Q: What does LAK on r2SCAN geometries give for an O atom (bonded to 2 In and 2 Ga; 3.10 Å from the defect) at an O vacancy holding one H (charge -1; as H on metal; the missing O was bonded to 3 In; nearest metals In at 1.6 Å, In at 1.9 Å, In at 2.1 Å, Zn at 3.0 Å and Zn at 3.3 Å) in low-density a-InGaZnO4 model with ρ = 4.75 g·cm⁻³ (remark: such values missed their lab check; a learned potential made the glass; it may ionize in a larger cell; metals trap two of the electrons, and in HSE06 such forms are almost never as stable as charge +1)?
A: The oxygen-17 quadrupolar coupling C_Q is -2.28 MHz.

Q: What does r2SCAN with HSE06 band edges give for Cr on Al's site in alpha-Al2O3 [R-3c] (remark: such peaks were too low in GaN; this method missed its lab check on levels)?
A: The PL peak position for radiative electron capture by the +1 charge state is 5.04 eV.

Task: estimate the rev-vdW-DF2 result for an adlayer of atomic F on Si-terminated IrSi(011) (axes b < a < c) (1.57 nm² cell) (remark: not checked against measurements; the surface itself rearranges).
Answer: average formation energy per adsorbate at a coverage of 5.7 nm⁻², relative to gas-phase F2 -4.11 eV and average formation energy per adsorbate at a coverage of 6.4 nm⁻², relative to gas-phase F2 -4.00 eV

Task: estimate the r2SCAN + transition-state theory with r2SCAN vibrations result for Al3Ti [I4/mmm] (0.2 at.% excess Al, D022 structure) (remark: this method missed its lab check on diffusion in compounds; a lower path may exist).
Answer: Ea(Al, ∥ c, 300 °C) for net transport, non-tracer 3.55 eV, log10 of the mass-transport (non-tracer) diffusion coefficient of Al along the c axis in cm²/s at 100 °C -48.6, log10 of the mass-transport (non-tracer) diffusion coefficient of Al along the c axis in cm²/s at 300 °C -31.9, log10 of the mass-transport (non-tracer) diffusion coefficient of Al along the c axis in cm²/s at 400 °C -27.2, pre-exponential factor of the net-transport (non-tracer) diffusion coefficient of Al along the c axis 0.2 cm²/s and activation volume ΔV* of the net-transport diffusion coefficient of Al along c (not the tracer coefficient) 0.68 atomic volumes

Q: What does r2SCAN+rVV10 give for SiMe3F adsorbed on Si(111), with one H on each top Si atom (non-dissociative adsorption, θ = 0.87 nm⁻²)?
A: The smallest interatomic distance between non-bonded adsorbate H and surface H atoms is 2.46 Å.

Task: estimate the r2SCAN + Boltzmann transport with a constant relaxation time result for Hf3Nb2Ga3 [P63/mcm] (r2SCAN structure) (remark: this method missed its lab check on Hall coefficients for a constant mean free path; a component's sign depends on the scattering that is assumed).
Answer: 295 K ordinary Hall coeff. (low field, B along a, − for electrons, + for holes) -3.78 ×10⁻¹⁰ m³/C, weak-field ordinary Hall constant at 295 K for a c-axis field (positive if hole-like) 4.54 ×10⁻¹⁰ m³/C and ordinary RH at 295 K (low-field limit, directional average, negative if electron-like) -1.01 ×10⁻¹⁰ m³/C

Q: What does PBE0-D3(BJ)//ωB97X-D3(BJ) give for the gas-phase dissociative ionization e⁻ + Al(OEt)2 → Al(OEt)⁺ + OEt + 2 e⁻ (remark: not checked against measurements; a structure keeps a stray imaginary mode)?
A: The reaction threshold energy from thermochemistry at 0 K is 11.18 eV.

Q: What does DD-PBE0 give for F on O's site in amorphous Ga2O3 (at an O site originally bonded to Ga at 1.86 Å, Ga at 1.86 Å, Ga at 1.91 Å) (remark: a learned potential made the glass; not checked against measurements; one site in one model; includes a lasting rearrangement of the glass)?
A: The charge-state transition level (1−/1+) under the CBM is 0.91 eV.

Q: What does rev-vdW-DF2 give for the band of the bend of OH bonded to Hf and Si (mixed with the bend of OH bonded to Si; motion of the slab's own bonds; the higher in wavenumber of 2 such; 2 modes per cell) at the reacting site before the step Hf-O-H* + HfCl4 → Hf-O-HfCl3* + HCl (earlier: HfCl4 binds at O-H and loses Cl as HCl, then H2O replaces the grafted group's Cl with OH, releasing HCl (three times)) on α-cristobalite SiO2(101) with 4.9 single silanols per nm² (1.6 nm² cell) (remark: such values missed their lab check in r2SCAN+rVV10)?
A: The intensity-weighted centroid of the harmonic frequencies is 981 cm-1.

Q: What does DFT (r2SCAN) give for hexagonal Si3N4 (silicon nitride) [No. 176] (β-Si3N4-type phase, tensile loading in the [10-11] direction, all other stresses zero)?
A: The strain energy at 1% tensile strain is 1.1 meV/atom, the strain energy at 2.5% tensile strain is 6.7 meV/atom, the strain energy at 5% tensile strain is 26.8 meV/atom, the strain energy at 7.5% tensile strain is 60.1 meV/atom, the strain energy at 10% tensile strain is 106.0 meV/atom and the strain energy at 12.5% tensile strain is 163.8 meV/atom.

Task: estimate the PBE0-D3(BJ)//ωB97X-D3(BJ) result for the gas-phase dissociation GeCp2 → GeCp + Cp (remark: not checked against measurements).
Answer: bond cleavage energy at 0 K 2.75 eV

Task: estimate the r2SCAN-D4//ωB97X-D3(BJ) result for gaseous Ge(vinyl)4 (name: tetravinylgermane) (remark: not checked against measurements).
Answer: vertical ionization energy 8.84 eV and adiabatic IE with rearrangement upon ionization 7.68 eV

Task: estimate the DFT (r2SCAN) result for cubic CoSi2 (cobalt disilicide) [No. 225] (CaF2-type, (100) biaxial tension, equal in-plane strains, zero out-of-plane normal stress) (remark: past the first instability in r2SCAN).
Answer: average in-plane true stress at 26% biaxial strain 32.4 GPa, average in-plane true stress at 28% biaxial strain 32.0 GPa and average in-plane true stress at 30% biaxial strain 31.4 GPa

Task: estimate the RPBE//rev-vdW-DF2 result for the reaction cyclo[C(CH2CH3)CH2CH2CH2CHCH]* → cyclo[C(CH2CH3)CH2CH2CHCHCH]* + H* on Ru(10-11).
Answer: activation energy from the adsorbed reactant 0.24 eV

Q: What does PBEsol on rescaled r2SCAN geometries give for an unsupported (100) film with a thickness of 0.18 nm, made of cubic Cu (copper) [No. 225] (1 monolayer) (remark: this method missed its lab check on elements' work functions)?
A: The Φ is 5.09 eV.

Task: estimate the rev-vdW-DF2//r2SCAN+rVV10 result for the reaction Mo(PhEt)2 → Mo(PhEt)* + PhEt* (Mo(PhEt)2 = bis(ethylbenzene)molybdenum) on bare TiN(100) surface (simulation cell cross-section 1.16 nm²) (remark: not checked against measurements; a structure isn't fully relaxed).
Answer: reaction energy to the adsorbed products, relative to the separated reactants -1.91 eV